formula	symmetry	system	method	remark	computed VBM–CBM gap [eV]	measured
Na2AgBr3	Immm	-	DFT-HSE06	-	3.50	-
NbPtCu4	F-43m	+1.6% biaxial strain in the (110) plane, other dimensions held	DFT-HSE06	-	0.00	-
magnesium oxide	Fm3̄m	+2.25% uniaxial strain along [111], other dimensions held	WC	-	4.36	unstrained MgO (rocksalt, Fm-3m): band gap = 7.5 eV (approximate value)
LiTiPdTl	F4̄3m	-	DFT-r2SCAN	-	0.58	-
Ru4Zn2AlGe	P4/mmm	-	DFT-HSE06	-	0.00	-
Ca₂Al₂Se₅	P3̄m1	-	r2SCAN+D3(BJ)	doubtful: two programs disagree under rev-vdW-DF2	1.37	-
Au₄CuGa	Cmmm	-	SCAN	-	0.00	-
InAuI₂	C2/m	-0.5% uniaxial strain along [100]	B1WC	-	1.10	-
TiMo₂Al	Ama2	-	DFT-HSE06	-	0.00	-
NaAl2S3I	Cm	-0.75% biaxial strain in the (001) plane	DFT-HSE06	-	3.43	-
Cs2HgGeSe4	I-42m	-	DFT-HSE06	-	2.60	-
ordered BaSe₀.₅Te₀.₅	R3m	-	DFT-HSE06	-	2.70	-
NbWSe₄	Cm	-	rVV10	-	0.00	-
2H delafossite cuprous aluminate	-	+1% biaxial strain in the (11-20) plane	DFT-r2SCAN	-	2.14	-
FrScSe₂	P6₃/mmc	-	DFT-r2SCAN	-	1.74	-
2H-aluminum phosphide	-	-	AM05	-	1.89	AlP (F-43m): band gap = 2.43 eV